At the RPBE level, a Si dangling bond (Si_2O≡Si•) near the interface of the HfO2/SiO2 stack with Si(001) (model 2) (0.5 Å into the Si from interface 1, the upper (001) face of Si against SiO2, total charge 0, reaction: Si• + HF → Si-F + H) (remark: one path at one site in one model; the released atom ends up bonded, not free; not checked against measurements) shows an energy of the transition state relative to the neutral dangling bond alone and HF in the gas of 0.86 eV and an energy of the final state relative to the neutral dangling bond alone and HF in the gas of -1.80 eV.